BaAl4(100) surface (space group #139), slab thickness = 6.8 Å by DFT-PBEsol → work function 3.67 eV
Ni2GaAs (space group Pmn21), (100) surface, 6.9 Å film by DFT-PBEsol → work function 4.74 eV
L10 NiCu(110) surface (space group #123), slab thickness = 7.1 Å by DFT-r2SCAN → work function 4.81 eV
ZrSeTe (space group #156), two-dimensional crystal, layer count 4 by PBE+D3(BJ) (remark: doubtful) → work function 4.88 eV
PdCrSb2, (10-10) film, about 7 Å thick, with P for the outermost Sb by DFT-PBEsol → work function 4.92 eV
SnGe(0001) surface (space group #187), slab thickness 14.1 Å, H-passivated by WC → work function 4.32 eV
NiCu4, (001) film, about 11 Å thick ({311} on the underlying cubic axes), with Fe for the outermost Cu by DFT-PBE → work function 4.00 eV
RuGe2, (111)-cut slab, ca. 14 Å thick by DFT (LDA) → work function 4.87 eV
Ti4CN3(010) surface (space group #12), slab thickness = 4.5 Å by DFT (LDA) → work function 3.79 eV
TiVGe2Si2 (space group C2), (100) surface, 4.2 Å film by DFT (LDA) → work function 4.64 eV
TaMoSe4 (space group #8), two-dimensional crystal, 1L by PBE+D3(BJ) → work function 5.38 eV
bcc Fe(110) surface, slab thickness = 22.0 Å by DFT-PBE → work function 4.79 eV; vs observed: work function 5 eV (single crystal, (110) face)
Pt2Si(100) surface (space group #139), slab thickness = 6.0 Å by DFT-PBE → work function 5.03 eV; vs observed: Pt2Si (I4/mmm): work function 5.6 eV (approximate mid-value of reported values)
Ti2CN(110) surface (space group #123), slab thickness = 8.5 Å by DFT-r2SCAN → work function 3.43 eV
Cu(001) surface, slab thickness = 8.9 Å by r2SCAN+rVV10 → work function 4.56 eV; vs observed: work function 4.59 eV (fcc, single crystal, (001) face)
NbSTe (space group R3m), sheet, 3 layers by vdW-DF-C09 (remark: doubtful) → work function 5.30 eV
Ti4CN(100) surface (space group #119), slab thickness = 6.2 Å by DFT (LDA) → work function 3.64 eV
HfTiSi2(010) surface (space group #11), slab thickness = 5.6 Å by optB88-vdW → work function 4.14 eV
TaWN2(100) surface (space group #31), slab thickness = 9.2 Å by DFT-PBE → work function 3.79 eV
CoPtNiAl3(110) surface (space group #12), slab thickness = 14.6 Å by DFT-PBE → work function 4.52 eV
HfPtSi2(010) surface (space group #31), slab thickness = 22.8 Å by DFT-r2SCAN → work function 3.77 eV
MoPb2(0001) surface (space group #181), slab thickness = 5.0 Å by DFT-PBEsol → work function 3.84 eV
HfVSe4 (space group #10), two-dimensional crystal, layer count 2 by DFT-PBEsol → work function 5.41 eV
YAs, (001) film, about 12 Å thick, with La for the outermost Y by DFT-r2SCAN → work function 3.24 eV
L10 CoNi(110) surface (space group #123), slab thickness = 5.1 Å by DFT-PBEsol → work function 4.91 eV
NaSnSb (space group P63mc), (10-10) surface, 7.5 Å film by DFT-HSE06 → work function 3.46 eV
HfN(11-20) surface (space group #186), slab thickness = 6.9 Å by DFT-PBE → work function 3.71 eV; vs observed: HfN (Fm-3m): work function 3.7 eV
Ca, (110)-cut slab, ≈14 Å thick, Ca → Ba substitution at the outermost Ca sites by DFT-PBEsol → work function 2.38 eV
TaSi2, (001) film, about 8 Å thick by DFT-PBEsol → work function 4.19 eV
WMoB2(100) surface (space group #119), slab thickness = 7.8 Å by DFT-PBEsol → work function 4.64 eV
HfCoNiSi2(100) surface (space group #119), slab thickness = 5.6 Å by DFT-PBEsol → work function 4.66 eV
Fe3Pt, (111)-cut slab, ca. 11 Å thick by DFT-PBEsol → work function 5.04 eV